Crystal  Space group  Case  Method  Remark  Result
initially bare Ag(100), after adsorbing 9.0 F per nm²  -  1.33 nm² cell  r2SCAN+rVV10  this method missed its lab check on level shifts  work function 6.97 eV; change in work function from the unmodified surface 2.69 eV
niobium disilicide  No. 180  pair made of oxygen in an interstitial position and a niobium-site vacancy  LAK + defect scattering theory  not checked against measurements; another form has nearly the same energy  residual resistivity in the dilute limit (averaged over directions) 69.4 μΩ cm per at.%